First-principles data

harmonic transition-state theory on r2SCAN+rVV10//rev-vdW-DF2 gives the decomposition of surface-bound W(C$_{2}$H$_{5}$)F$_{3}$ to surface-bound W(C$_{2}$H$_{5}$)F$_{2}$ and fluorine adatom on W(110) (remark: the same calculation in rev-vdW-DF2 missed its lab check on barriers) a log10 of the forward rate constant in s⁻¹ at 200 °C of 4.8, a log10 of the forward rate constant in s⁻¹ at 300 °C of 6.3, a log10 of the forward rate constant in s⁻¹ at 400 °C of 7.3 and a log10(k$_{rev}$/s⁻¹) at 300 °C, per site at unit coverages of 4.4. harmonic transition-state theory on r2SCAN+rVV10//rev-vdW-DF2 predicts that the reaction Mo(NH2)(Cp)* → MoCp(NH)* + H* on Mo/N-terminated β-Mo2N(001) (remark: the same calculation in rev-vdW-DF2 missed its lab check on barriers) has a log10 of the forward rate constant in s⁻¹ at 200 °C of 3.6, a log10 of the forward rate constant in s⁻¹ at 300 °C of 5.2, a log10 of the forward rate constant in s⁻¹ at 400 °C of 6.4 and a log10(k$_{rev}$/s⁻¹) at 300 °C, per site at unit coverages of 0.7. harmonic transition-state theory on r2SCAN+rVV10//rev-vdW-DF2 predicts that the reaction Ru(chd)(CO)* → Ru(CO)* + chd* on Al-terminated RuAl(100) (chd: 1,3-cyclohexadiene) (remark: the same calculation in rev-vdW-DF2 missed its lab check on barriers; only an estimate, as no saddle converged) has a log10 of the forward rate constant in s⁻¹ at 200 °C of -8.8, a log10 of the forward rate constant in s⁻¹ at 300 °C of -4.8, a log10 of the forward rate constant in s⁻¹ at 400 °C of -1.9 and a log10(k$_{rev}$/s⁻¹) at 300 °C, per site at unit coverages of 4.5. harmonic transition-state theory on rev-vdW-DF2 predicts that the reaction CHCHCHCHC* + O* → CCHCHCHC* + OH* on Ir(111) (remark: this method missed its lab check on barriers; a much lower path may exist) has a log10 k$_{fwd}$ (s⁻¹ per site, unit coverages) at 200 °C of -1.1, a log10 k$_{fwd}$ (s⁻¹ per site, unit coverages) at 300 °C of 1.4, a log10 k$_{fwd}$ (s⁻¹ per site, unit coverages) at 400 °C of 3.2 and a log10(k$_{rev}$/s⁻¹) at 300 °C, per site at unit coverages of 0.8. harmonic transition-state theory on rev-vdW-DF2 predicts that the splitting of adsorbed SiH$_{3}$Cl into adsorbed SiH$_{3}$ and one chlorine adatom on the silicon-terminated (210) face of TiSi (axis lengths b < c < a) (remark: this method missed its lab check on barriers) has a log10 of the forward rate constant in s⁻¹ at 200 °C of 12.3, a log10 of the forward rate constant in s⁻¹ at 300 °C of 12.4, a log10 of the forward rate constant in s⁻¹ at 400 °C of 12.4, a log10(k$_{rev}$/s⁻¹) at 300 °C, per site at unit coverages of 9.9 and a log10 γ at 300 °C, γ = reaction probability per gas-surface collision of 0.0. harmonic transition-state theory on r2SCAN+rVV10//rev-vdW-DF2 gives the elementary step cyclo[C(C(C)(CH$_{2}$))CHCHC(CH$_{2}$)CHCH]* -> cyclo[C(C(C)(CH))CHCHC(CH$_{2}$)CHCH]* + H* on the Ru(0001) surface (remark: the same calculation in rev-vdW-DF2 missed its lab check on barriers) a log10 of the forward rate constant in s⁻¹ at 200 °C of 7.6, a log10 of the forward rate constant in s⁻¹ at 300 °C of 8.6, a log10 of the forward rate constant in s⁻¹ at 400 °C of 9.3 and a log10(k$_{rev}$/s⁻¹) at 300 °C, per site at unit coverages of 7.8. harmonic transition-state theory on RPBE//rev-vdW-DF2 gives the reaction Si3H8* → SiH3SiH2SiH2* + H* on Si-terminated C54-TiSi2(111) precovered with 10.3 Cl per nm² (1.36 nm² cell) (remark: the surface itself rearranges; the layer rearranges into a lower form than its reference; an adsorbed state may be short-lived; it may split as it lands; the layer has a lower arrangement that the search missed; counts from the reactant's rearranged layer; the top may be too high, as its layer is in a higher form than the reactant's; may include a further rebuilding of the surface; the reactant is unbound in this method, so this means little) a log10 of the forward rate constant in s⁻¹ at 200 °C of -18.7, a log10 of the forward rate constant in s⁻¹ at 300 °C of -13.3 and a log10 of the forward rate constant in s⁻¹ at 400 °C of -9.6. harmonic transition-state theory on r2SCAN+rVV10//rev-vdW-DF2 predicts that the decomposition of surface-bound BHCl to surface-bound BCl and hydrogen adatom on Cu(111) (remark: the same calculation in rev-vdW-DF2 missed its lab check on barriers) has a log10 of the forward rate constant in s⁻¹ at 200 °C of 10.1, a log10 of the forward rate constant in s⁻¹ at 300 °C of 10.6, a log10 of the forward rate constant in s⁻¹ at 400 °C of 11.0 and a log10(k$_{rev}$/s⁻¹) at 300 °C, per site at unit coverages of 9.6. harmonic transition-state theory on RPBE//rev-vdW-DF2 predicts that the reaction HCN* → CN* + H* on Al-terminated Al3Ta(110) has a log10 of the forward rate constant in s⁻¹ at 200 °C of 3.2, a log10 of the forward rate constant in s⁻¹ at 300 °C of 5.0, a log10 of the forward rate constant in s⁻¹ at 400 °C of 6.3, a log10(k$_{rev}$/s⁻¹) at 300 °C, per site at unit coverages of 7.2 and a log10 γ at 300 °C, γ = reaction probability per gas-surface collision of -7.3. harmonic transition-state theory on RPBE//rev-vdW-DF2 predicts that *SiHF$_{2}$ → *SiHF + *F on TaSi$_{2}$(10-12) (Si-terminated) (remark: the surface itself rearranges) has a log10 of the forward rate constant in s⁻¹ at 200 °C of 9.2, a log10 of the forward rate constant in s⁻¹ at 300 °C of 9.8, a log10 of the forward rate constant in s⁻¹ at 400 °C of 10.2 and a log10(k$_{rev}$/s⁻¹) at 300 °C, per site at unit coverages of 9.2. harmonic transition-state theory on rev-vdW-DF2 predicts that the decomposition of surface-bound NH$_{3}$ to surface-bound NH$_{2}$ and hydrogen adatom on Co(0001) (remark: this method missed its lab check on barriers) has a log10 of the forward rate constant in s⁻¹ at 200 °C of 2.2, a log10 of the forward rate constant in s⁻¹ at 300 °C of 4.0, a log10 of the forward rate constant in s⁻¹ at 400 °C of 5.3, a log10(k$_{rev}$/s⁻¹) at 300 °C, per site at unit coverages of 3.0 and a log10 γ at 300 °C, γ = reaction probability per gas-surface collision of -4.2. harmonic transition-state theory on rev-vdW-DF2 predicts that the reaction Ir(EtCp)* + H* → Ir* + EtCpH* on Al/Ir-terminated IrAl(110) (EtCpH: 1-ethylcyclopentadiene) (remark: this method missed its lab check on barriers; a much lower path may exist; DFT didn't follow the whole path) has a log10 k$_{fwd}$ (s⁻¹ per site, unit coverages) at 200 °C of -10.2, a log10 k$_{fwd}$ (s⁻¹ per site, unit coverages) at 300 °C of -6.4, a log10 k$_{fwd}$ (s⁻¹ per site, unit coverages) at 400 °C of -3.7 and a log10(k$_{rev}$/s⁻¹) at 300 °C, per site at unit coverages of 5.4. harmonic transition-state theory on optB88-vdW//rev-vdW-DF2 gives the reaction H2O* → OH* + H* on Sc/Si-terminated ScSi(010) (axes c < a < b) (remark: the same calculation in rev-vdW-DF2 missed its lab check on barriers) a log10 of the forward rate constant in s⁻¹ at 200 °C of 8.9, a log10 of the forward rate constant in s⁻¹ at 300 °C of 9.6, a log10 of the forward rate constant in s⁻¹ at 400 °C of 10.0, a log10(k$_{rev}$/s⁻¹) at 300 °C, per site at unit coverages of -3.3 and a log10 γ at 300 °C, γ = reaction probability per gas-surface collision of 0.0. harmonic transition-state theory on rev-vdW-DF2 gives the reaction acac* → CH3CCHC(CH3)O* + O* on Mo(110) (acac: acetylacetonate) (remark: this method missed its lab check on barriers) a log10 of the forward rate constant in s⁻¹ at 200 °C of 10.2, a log10 of the forward rate constant in s⁻¹ at 300 °C of 10.7, a log10 of the forward rate constant in s⁻¹ at 400 °C of 11.1 and a log10(k$_{rev}$/s⁻¹) at 300 °C, per site at unit coverages of -5.1. harmonic transition-state theory on r2SCAN+rVV10//rev-vdW-DF2 predicts that the reaction acac* → CH3CCHC(CH3)O* + O* on Al-terminated θ-CuAl2(001) (acac: acetylacetonate) (remark: the same calculation in rev-vdW-DF2 missed its lab check on barriers; the surface itself rearranges) has a log10 of the forward rate constant in s⁻¹ at 200 °C of 12.1, a log10 of the forward rate constant in s⁻¹ at 300 °C of 12.3 and a log10 of the forward rate constant in s⁻¹ at 400 °C of 12.5. harmonic transition-state theory on r2SCAN+rVV10//rev-vdW-DF2 gives the reaction cyclo[CH(O)CH2CH2CHCHCH2CH2CH]* → cyclo[CCH2CH2CH(O)CHCH2CH2CH]* + H* on Rh(111) (remark: the same calculation in rev-vdW-DF2 missed its lab check on barriers; the slab's lower magnetic state isn't used) a log10 of the forward rate constant in s⁻¹ at 200 °C of 11.7, a log10 of the forward rate constant in s⁻¹ at 300 °C of 11.9, a log10 of the forward rate constant in s⁻¹ at 400 °C of 12.1 and a log10(k$_{rev}$/s⁻¹) at 300 °C, per site at unit coverages of 6.1.